Computed values

Compound, Space group, Case, Method, Remark, Result
BiBr6Rh, -, 2D sheet, HSE06, -, ionization energy 7.2 eV
Ru2Ta3W, No. 123, -, r²SCAN, -, D(E) averaged from about 0.4 eV below to about 0.4 eV above EF 0.704 states/eV per atom
In3Al2PAs4, Imm2, -, GGA-PBEsol, -, softest optical mode frequency at q = 0 (negative if unstable) 45.24 cm-1
MgTiZn(100) surface, No. 129, 7.9 Å slab, r2SCAN+D3(BJ), -, WF 3.6 eV
Cs2MgI4, I4/mmm, -, r²SCAN, -, atomic volume 47 Å³ per atom
Co5Fe2Si, No. 55, -, GGA-PBEsol, without LO-TO splitting, top zone-centre optical mode 407 cm-1
CuGaN2Ti4, No. 187, "substitutional Co impurity at the Cu site, substituted fraction x = 1/4", r²SCAN, -, D(E) averaged from about 0.4 eV below to about 0.4 eV above EF 0.557 states/eV per atom
Mo3W4(11-20) surface, No. 160, 4.4 Å slab, r²SCAN, -, D(E) averaged from about 0.2 eV below to about 0.2 eV above EF 0.916 states/eV per atom
ordered W0.75Mo0.25S1.5Te0.5, No. 187, "neutral vacancy on the Te sublattice, 36-site supercell, all Δμ = 0 relative to the elemental phases", HSE06, doubtful: it includes the strain energy of another functional's geometry, defect formation energy 1.1 eV
ordered Sn0.25Ge0.75Te, No. 36, -, rev-vdW-DF2, -, crystal density 6.039 g/cc; average nearest-neighbor distance 2.811 Å; unit-cell parameter a 8.566 Å; lattice parameter b 9.136 Å; lattice constant c 11.90 Å; mean Sn–neighbor distance (3 nearest neighbors) 3.018 Å
AuLaSTe, No. 166, -, rVV10, without LO-TO splitting, top zone-centre optical mode 240 cm-1
CuPt3(10-10) surface, No. 166, 6.3 Å slab, r²SCAN, -, D(E) averaged from about 0.2 eV below to about 0.2 eV above EF 1.229 states/eV per atom